Calculated properties

With ωB97M-V on a saddle from the learned potential OrbMol-v2, we obtain for the gas-phase abstraction MoCp2Cl2 + SiH3 → MoCp2Cl + SiH3Cl (remark: not checked against measurements; DFT didn't confirm this saddle) a relative electronic energy of the doublet TS (separated reactants = 0) of 10.1 kJ/mol.
With PW6B95-D3(BJ) on a saddle from the learned potential OrbMol-v2, we obtain for the gas-phase oxidative addition of SiH4 to RuH2(PF3)3 to form RuH3(SiH3)(PF3)3 (remark: not checked against measurements; DFT didn't confirm this saddle) an electronic energy of the transition state for step 2 of 2 on the singlet pathway relative to the separated reactants of -96.7 kJ/mol.
With ωB97M-V on a saddle from the learned potential OrbMol-v2, we obtain for the vapor-phase conversion of NbI5 to Nb(N(CH3)2)I4 by protonolysis with HN(CH3)2 (byproduct HI) (remark: not checked against measurements; DFT didn't confirm this saddle) an electronic energy of the transition state for step 1 of 2 on the singlet pathway relative to the separated reactants of 8.4 kJ/mol.
Calculations on the gas-phase oxidative addition NbHCp2 + Si2H6 → NbH(SiH3)2Cp2 with r²SCAN-D4 on a saddle from the learned potential OrbMol-v2 (remark: not checked against measurements; DFT didn't confirm this saddle) yield a transition-state electronic energy relative to the separated reactants, triplet path of 77.4 kJ/mol.
Calculations on the gas-phase formation of Hf(C2H5)I3 and Zn(C2H5)I from HfI4 and Zn(C2H5)2 via ligand exchange with PW6B95-D3(BJ) on a saddle from the learned potential OrbMol-v2 (remark: not checked against measurements; DFT didn't confirm this saddle) yield an electronic energy of the singlet transition state relative to the separated reactants of -51.2 kJ/mol.
With r²SCAN-D4 on a saddle from the learned potential OrbMol-v2, we obtain for Pt(OH)Cl(CO)2 + H2O → Pt(OH)2(CO)2 + HCl (gas-phase protonolysis) (remark: not checked against measurements; DFT didn't confirm this saddle) an electronic energy of the transition state for step 1 of 2 on the singlet pathway relative to the separated reactants of 54.1 kJ/mol and an electronic energy of the transition state for step 2 of 2 on the singlet pathway relative to the separated reactants of 44.4 kJ/mol.
Calculations on the gas-phase protolysis Pt(CH3)3Cp + HCl → Pt(CH3)3Cl + CpH with PBE0-D3(BJ) on a saddle from the learned potential OrbMol-v2 (remark: not checked against measurements; DFT didn't confirm this saddle) yield an electronic energy of the singlet transition state relative to the separated reactants of 33.1 kJ/mol.